Simulation summary

crystal & system & theory & remark & magnitude of the difference between its faces' vacuum levels [eV] \\
\hline
a free-standing (100) film of 6 cation layers cut from polar orthorhombic (Pca21) ZrO2 & polar axis c, with 1 × (3 O replaced by 2 N) on each face per 26 Å² cell & r2SCAN+rVV10 & not checked against measurements & 0.00 \\
isolated slab with 6 metal-atom layers built from bulk antipolar Pbca Hf0.5Zr0.5O2 in the (100) orientation & indices in the a, b, c = 10.0, 5.2, 5.1 Å setting, Hf/Zr alternating plane by plane, after adsorption of 2 HF per side per 27 Å² cell & r2SCAN+rVV10 & not checked against measurements; sensitive to the arrangement of H & 0.00 \\
freestanding GaN thin film with (100) surfaces and 8 cation layers derived from the Fm-3m rocksalt structure & 2×2 surface unit cell, area 36 Å², HF adsorbed on both sides, 2 on each & LDA on r2SCAN+rVV10 geometries & not checked against measurements; the film left that phase as it relaxed, and what it became depends on the search; sensitive to the arrangement of H & 0.01 \\
unsupported (001) nanosheet of 6 cation layers taken from the Pbcn polymorph of GeO2 (isostructural with α-PbO2) & 4.3 × 5.3 × 4.8 Å cell setting, 2×1 lateral supercell, uptake of 5 H2O per 46 Å² of each surface & LDA on r2SCAN+rVV10 geometries & not checked against measurements; some molecules are loosely bound and turn easily; sensitive to the arrangement of H & 0.00 \\
a free-standing (100) film of 6 cation layers cut from cubic (Fm-3m) HfO2 & with 2 H2O taken up on each face per 25 Å² cell & r2SCAN on r2SCAN+rVV10 geometries & not checked against measurements; the film left that phase as it relaxed, and what it became depends on the search; sensitive to the arrangement of H & 1.24 \\
substrate-free (10-11) slab of 6 cation planes cut from hexagonal La2O3 (space group P-3m1) & 3.9 × 3.9 × 6.1 Å cell setting, 2×1 lateral supercell, uptake of 3 H2O per 55 Å² of each surface & PBEsol on r2SCAN+rVV10 geometries & not checked against measurements; sensitive to the arrangement of H & 0.00 \\